DFT results

TiN [Fm-3m], kink in the step along [010] on the (100) surface, unreconstructed, from the vicinal (21 -1 5) surface with kinks 10.5 Å apart and terraces 8.8 Å wide, the sort of kink that has 0.5 more N atoms than the crystal and its terraces would have, mean over the N atoms with 5 neighbours within 2.53 Å by DFT-PBEsol → outward displacement from the bulk site (normal to the vicinal surface) 0.03 Å, mean change in its bond lengths from the bulk -0.4 %
ruthenium aluminide [Pm-3m], step running along the [001] direction on the (110) facet, unreconstructed, one layer high, from the vicinal (430) surface with terraces 14.7 Å wide, lowest-energy edge termination in PBEsol at midway chemical potentials, whose least coordinated atom is Al with 8 neighbours, with 0.5 more Al atoms per period than the crystal and its terraces would have, mean over the Ru atoms with 10 neighbours within 3.09 Å by DFT-PBEsol → outward displacement from the bulk site (normal to the vicinal surface) -0.05 Å, mean change in its bond lengths from the bulk -0.9 %, centre of its occupied d states (relative to the Fermi level) -1.88 eV
silicon nitride (11-20) surface [P63/m], β-Si3N4-type structure, 19.0 Å slab, relaxed in the 1×1 cell, a cut that shares one atomic plane's atoms between the two sides, with N outermost on both sides, for the N atom 0.89 Å below the outermost atom by DFT-r2SCAN → outward displacement from the bulk site -0.10 Å, lateral displacement from the bulk site 0.51 Å, Bader charge -2.29 e, shortest N-Si distance 1.789 Å
nickel monoaluminide [Pm-3m], step running along the [1-10] direction on the (110) facet, unreconstructed, one layer high, from the vicinal (5 5 -1) surface with terraces 14.3 Å wide, lowest-energy edge termination in PBEsol at midway chemical potentials, whose least coordinated atom is Al with 7 neighbours, with 0.5 more Al atoms per period than the crystal and its terraces would have, for the Al atom with 13 neighbours within 2.98 Å by DFT-PBEsol → outward displacement from the bulk site (normal to the vicinal surface) 0.09 Å, mean change in its bond lengths from the bulk 0.1 %
iridium [Fm-3m], loosely packed step along the [11-2] direction on the (111) facet, unreconstructed, one layer high, from the vicinal (243) surface with terraces 8.1 Å wide, mean over the Ir atoms with 9 neighbours within 3.25 Å by DFT-PBEsol → outward displacement from the bulk site (normal to the vicinal surface) -0.07 Å, mean change in its bond lengths from the bulk -1.1 %, centre of its occupied d states (relative to the Fermi level) -3.25 eV
Al3Sc, open step along [11-2] on the (111) surface, L12 structure, unreconstructed, one layer high, from the vicinal (243) surface with terraces 8.6 Å wide, lowest-energy edge termination in PBEsol at midway chemical potentials, whose least coordinated atom is Sc with 6 neighbours, with 0.33 more Sc atoms per period than the crystal and its terraces would have, for the Sc atom with 11 neighbours within 3.46 Å by DFT-PBEsol → outward displacement from the bulk site (normal to the vicinal surface) 0.01 Å, mean change in its bond lengths from the bulk 0.4 %, centre of its occupied d states (relative to the Fermi level) -1.65 eV
cobalt disilicide, A-type step on the (111) surface, fluorite structure, unreconstructed, terrace ending in a whole Si-Co-Si layer, one layer high, from the vicinal (113) surface with terraces 5.4 Å wide, second lowest-energy edge termination in PBEsol at midway chemical potentials, whose least coordinated atom is Si with 5 neighbours, stoichiometric, for the Si atom with 5 neighbours within 2.76 Å by DFT-PBEsol → outward displacement from the bulk site (normal to the vicinal surface) -0.11 Å, mean change in its bond lengths from the bulk -2.4 %
molybdenum disilicide, step running along the [1-10] direction on the (110) facet, C11b structure, unreconstructed, one layer high, from the vicinal (1 1 -1) surface with terraces 7.8 Å wide, lowest-energy edge termination in PBEsol at midway chemical potentials, whose least coordinated atom is Si with 5 neighbours, with 1 more Si atom per period than the crystal and its terraces would have, for the Si atom with 9 neighbours within 3.13 Å by DFT-PBEsol → outward displacement from the bulk site (normal to the vicinal surface) 0.20 Å, mean change in its bond lengths from the bulk 1.3 %
copper [Fm-3m], loosely packed step along the [11-2] direction on the (111) facet, unreconstructed, one layer high, from the vicinal (132) surface with terraces 5.0 Å wide, for the Cu atom with 6 neighbours within 3.03 Å by DFT-PBEsol → outward displacement from the bulk site (normal to the vicinal surface) -0.16 Å, mean change in its bond lengths from the bulk -2.9 %, centre of its occupied d states (relative to the Fermi level) -2.33 eV
aluminum oxide (10-10) surface [R-3c], corundum-type structure, 12.4 Å slab, relaxed in the 1×1 cell, cut between atomic planes 1.15 Å apart, with O outermost on both sides, for the Al atom 0.42 Å below the outermost atom by DFT-r2SCAN (remark: may depend on the slab's thickness) → outward displacement from the bulk site -0.16 Å, lateral displacement from the bulk site 0.07 Å, Bader charge 2.46 e, shortest Al-O distance 1.693 Å
nickel disilicide, A-type step on the (111) surface, fluorite structure, unreconstructed, terrace ending in a whole Si-Ni-Si layer, one layer high, from the vicinal (223) surface with terraces 15.4 Å wide, lowest-energy edge termination in PBEsol at midway chemical potentials, whose least coordinated atom is Si with 5 neighbours, stoichiometric, mean over the Si atoms with 6 neighbours within 2.80 Å by DFT-PBEsol → outward displacement from the bulk site (normal to the vicinal surface) -0.10 Å, mean change in its bond lengths from the bulk -1.8 %
NiSi [Pnma], (101) surface, MnP-type structure, axes b < a < c, 18.8 Å slab, relaxed in the 1×1 cell, cut between atomic planes 0.71 Å apart, with Si outermost on both sides, for the Ni atom 0.56 Å below the outermost atom by DFT-r2SCAN → outward displacement from the bulk site -0.02 Å, lateral displacement from the bulk site 0.08 Å, Bader charge -0.54 e, shortest Ni-Si distance 2.194 Å